Task: estimate the r²SCAN+rVV10 result for a free-standing (011) film of 7 cation layers cut from polar orthorhombic (Pca21) ZrO2 (polar axis c, bare) (remark: this method missed its lab check; it may have no barrier to the lower form; only metastable).
Answer: deviation of the cation interplanar spacing d_1,2 from its bulk value (planes indexed from the surface with positive polarization charge) -24.3 %, deviation of the cation interplanar spacing d_2,3 from its bulk value (planes indexed from the surface with positive polarization charge) 14.1 %, deviation of the cation interplanar spacing d_3,4 from its bulk value (planes indexed from the surface with positive polarization charge) -1.9 %, deviation of the cation interplanar spacing d_4,5 from its bulk value (planes indexed from the surface with positive polarization charge) -1.9 %, deviation of the cation interplanar spacing d_5,6 from its bulk value (planes indexed from the surface with positive polarization charge) 9.1 % and deviation of the cation interplanar spacing d_6,7 from its bulk value (planes indexed from the surface with positive polarization charge) -15.8 %

Q: What does r²SCAN+rVV10 give for a free-standing (010) film of 2 cation layers cut from antipolar orthorhombic (Pbca) HfO2 (indexed on a 10.0 × 5.2 × 5.0 Å cell, bare) (remark: this method missed its lab check; the film left that phase as it relaxed, and what it became depends on the search)?
A: The cation interlayer relaxation Δd_1,2 vs. bulk (counted from the surface inward, top and bottom averaged) is -11.7 %.

Task: estimate the r²SCAN+rVV10 result for a freestanding (112)-oriented tetragonal Hf₀.₅Zr₀.₅O₂ (P42/nmc) thin film with a thickness of 8 cation layers (indexed on a 3.6 × 3.6 × 5.2 Å cell, Hf and Zr in alternate planes, in-plane lattice relaxed, with areas as cut, bare) (remark: this method missed its lab check; the film left that phase as it relaxed, and what it became depends on the search).
Answer: cation interlayer relaxation Δd_1,2 vs. bulk (counted from the surface inward, top and bottom averaged) -29.0 %, cation interlayer relaxation Δd_2,3 vs. bulk (counted from the surface inward, top and bottom averaged) 23.2 %, cation interlayer relaxation Δd_3,4 vs. bulk (counted from the surface inward, top and bottom averaged) -18.4 % and cation interlayer relaxation Δd_4,5 vs. bulk (counted from the surface inward, top and bottom averaged) 17.7 %